First-principles data

We ran DFT (r2SCAN) on 6.25 cat% La-doped polar orthorhombic ZrO2 (Pca21) with charge-compensating vacancies on 1.56% of the oxygen sites and dopants sequentially filling neighboring cation layers perpendicular to the c axis (stress-free Zr30La2O63 supercell, lowest-barrier unconstrained polarization reversal pathway found in 32 f.u.) (remark: not checked against measurements) and found that its polarization switching barrier is 14.2 meV per formula unit.